First-principles data

Si4 Sn1 (#160), biaxially strained by +0.75% in the (0001) plane by MACE-MPA-0 (machine-learned potential) => volume 23.5 Å³/atom
ZnSnPBi (I212121) by GGA-PBEsol => volume 27.5 Å³/atom
Hf3 O8 Sn1 (#215) by GGA-PBE (remark: doubtful) => electron effective mass 0.67 m_e
Cu3PSb (Pmm2) by PET-OMat-S (machine-learned potential) => bulk modulus 77 GPa
K5 Li1 Se3 (#189) by GGA-PBEsol => formation energy -0.99 eV/atom
RbFePBr (Cc), +1% uniaxial strain along [001] by r²SCAN (remark: doubtful) => density of states within about 0.2 eV of the Fermi level 0.545 states/eV per atom
InAl3P2As2 (Fmm2) by GGA-PBEsol => volume 22.8 Å³/atom
Bi4 Se3 Te1 (#166) by LDA => volume 28.0 Å³/atom
NbP (I41md), +2.25% biaxial strain in the (001) plane, other dimensions held by PET-OMat-S (machine-learned potential) => energy relative to the unstrained cell 22.20 meV/atom, mean in-plane stress, positive in tension 9.270 GPa
Sc4CN3 (Pm-3m) by GGA-PBE => density of states within about 0.2 eV of the Fermi level 0.241 states/eV per atom
Cr1 N5 Nb1 W3 (#156), biaxially strained by -1.5% in the (0001) plane by GGA-PBEsol => calculated band gap 0.00 eV
SnSiO4 (F-43m) by MACE-MPA-0+D3(BJ) (machine-learned potential) => bulk modulus 103 GPa
O6 Pb1 Sr1 Ti2 (#225), uniaxially strained by +1.5% along [111], zero transverse strain by GGA-PBE => electron effective mass 0.64 m_e
Fe1 Ni2 (#139), biaxially strained by +2.4% in the (001) plane by EAM (force field) => energy relative to the unstrained cell 7.312 meV/atom, mean in-plane stress, positive in tension 4.288 GPa
Hf1 N2 Nb1 (#156) by WC => density of states within about 0.2 eV of the Fermi level 0.696 states/eV per atom, mean Fermi velocity 2.751 10⁵ m/s
Cd4 S1 Se2 Te1 (#6), +1.5% [010] uniaxial strain by GGA-PBE => lattice constant a 7.179 Å, lattice constant b 4.480 Å, lattice constant c 7.585 Å, density 5.222 g/cm³, mean distance to the nearest neighbour 2.652 Å, shortest distance from Te to its first shell of neighbours 2.807 Å